r2SCAN meta-GGA predicts that a neutral phosphorus vacancy defect in NASICON-type calcium titanium phosphate (P-rich) has an E_f of 12.2 eV.

r2SCAN meta-GGA gives a neutral Zn vacancy in MgZnS2 (P-4m2) (Zn-rich) an E_f of 4.9 eV.

r2SCAN meta-GGA predicts that a neutral rhodium vacancy defect in MnP-type RhSb (Rh-rich) has an E_f of 1.1 eV.

r2SCAN meta-GGA gives a neutral scandium vacancy defect in tetragonal intermetallic ScZn2Sn (P4/mmm, #123) (Sc-rich) an E_f of 2.4 eV.

r2SCAN meta-GGA predicts that a neutral nitrogen vacancy defect in rhombohedral silver nitrate (R3c, #161) (N-rich) has an E_f of 2.4 eV.

r2SCAN meta-GGA predicts that a neutral O vacancy in NbO2 (P21/c) (site 4e at 0.12 0.73 0.4, O-rich) has an E_f of 6.2 eV.

r2SCAN meta-GGA gives a neutral O vacancy in BiScO3 (C2/c) (site 8f at 0.15 0.03 0.83, O-rich) an E_f of 4.6 eV.

r2SCAN meta-GGA predicts that a neutral manganese vacancy defect in hexagonal NbMnGe (niobium manganese germanide) (P-62m, #189) (Mn-rich) has an E_f of 1.3 eV.

r2SCAN meta-GGA predicts that a neutral sulfur vacancy defect in PbFCl-type lanthanum fluorosulfide (S-rich) has an E_f of 3.9 eV.

r2SCAN meta-GGA predicts that a neutral aluminum vacancy defect in cubic intermetallic LaCr2Al20 (Fd-3m, #227) (site 16c at 0 0 0, Al-rich) has an E_f of 0.3 eV.

r2SCAN meta-GGA predicts that a neutral oxygen vacancy defect in orthorhombic scandium tungstate (site 8d at 0.03 0.32 0.42, O-rich) has an E_f of 5.5 eV.

r2SCAN+U gives a neutral oxygen vacancy defect in triclinic Ca2Fe3O8 (calcium iron oxide) (P-1, #2) (site 2i at 0.39 0.17 0.22, O-rich) an E_f of 1.3 eV.